Simulation summary

* LiCuO2 (I41/a): HSEsol net spin moment 0.00 μB/atom
* Cr3FeP4 (P21): r2SCAN net spin moment 0.27 μB/atom
* ScNi2In (Fm-3m): r2SCAN net spin moment 0.00 μB/atom
* BaIn2Te4 (I422): r2SCAN+rVV10 net spin moment 0.00 μB/atom
* KLiMgTe2 (I-4m2): HSEsol net spin moment 0.00 μB/atom
* Ba3Pd2O4Br2 (I4/mmm): rev-vdW-DF2 net spin moment 0.00 μB/atom
* KHgF3 (R3c): r2SCAN net spin moment 0.00 μB/atom
* Rb3Bi3O8 (P-3m1): r2SCAN net spin moment 0.00 μB/atom
* Fe3Se5S (Pmn21): r2SCAN net spin moment 0.00 μB/atom
* Co2FeSe4 (C2/m): r2SCAN+rVV10 net spin moment 0.00 μB/atom
* C7H12N2Cl2 (C2/m): r2SCAN+D4 net spin moment 0.00 μB/atom
* MnOF (C2/m): r2SCAN+U net spin moment 0.00 μB/atom